Simulation summary

* CoPtNi (space group P3m1, trigonal): PW91 N(E) within ~0.2 eV of EF 1.141 states/eV per atom, ⟨vF⟩ 3.365 10⁵ m/s, degree of spin polarisation around EF -70.16 %, largest single-site spin moment (m_max) 1.819 μB
* Ge2SbInS5 (space group P3m1, trigonal): rev-vdW-DF2 CBM effective mass 0.43 m₀
* NbWSi4 (space group Amm2, orthorhombic), (010) biaxial strain, ε = +2.25%: DFT (PBE) V/N 14.8 Å3/atom
* Pb2Sn4S3Se3 (space group P2/m, monoclinic): DFT (PBEsol) lattice constant a 7.237 Å, cell length b 4.176 Å, c 10.22 Å, ρ 6.574 g/cm³, average distance from each atom to its closest neighbor 2.938 Å, interaxial angle β in the conventional cell 90.04 °
* AlGaO3 (space group R-3, rhombohedral), (0001) biaxial strain, ε = +3%: PET-OMat-S (machine-learned potential) V/N 9.8 Å3/atom
* ordered Ga0.25Al0.75Sb (space group P-4m2, tetragonal), 2 GPa: DFT-LDA V/N 27.6 Å3/atom
* MnFe2Ni3 (space group P4/mmm): MEAM (force field) softest optical mode frequency at q = 0 (negative if unstable) 81.50 cm⁻¹
* ordered TiSi0.5Ge0.5 (space group Pmmm, orthorhombic), (100) biaxial strain, ε = -2.4%: DFT (PBE) V/N 15.1 Å3/atom
* Cd2SSe (space group I212121), +2% biaxial strain in the (001) plane: DFT (r2SCAN) lattice constant a 6.131 Å, cell length b 6.132 Å, c 23.29 Å, ρ 5.097 g/cm³, average distance from each atom to its closest neighbor 2.584 Å, minimum distance from S to its nearest neighbors 2.559 Å
* PbSrZr2O6 (space group Cmmm): DFT (r2SCAN) ρ 6.755 g/cm³, average distance from each atom to its closest neighbor 2.205 Å, lattice constant a 8.157 Å, cell length b 8.232 Å, c 4.198 Å, ⟨dNN⟩ (Pb site, 12-fold coordination) 2.944 Å
* V2N (divanadium nitride) (space group I41/amd, tetragonal), +3.38% [110]/[001] shear strain: revPBE computed energy band gap 0.00 eV
* In6WO12 (space group R-3): DFT (r2SCAN) lattice constant a 9.536 Å, c 8.973 Å, ρ 7.506 g/cm³, average distance from each atom to its closest neighbor 2.024 Å, minimum distance from In to its nearest neighbors 2.077 Å, maximum first-shell bond length around indium 2.296 Å; vs experimental value: a = 9.494, c = 8.952 Å